First-principles data

formula & space group & theory & formation energy [eV/atom] \\
\hline
ZnGa$_2$ZrN$_4$ (zinc gallium zirconium nitride) & No. 82 & r²SCAN+D3(BJ) & -0.84 \\